SOGGA gives Cu2 Hg1 Sn1 Te4 (space group I-42m, No. 121) (+2.25% biaxial strain in the (001) plane) a minimum optical phonon frequency ω_min at the Γ point (imaginary modes negative) of 35.73 1/cm.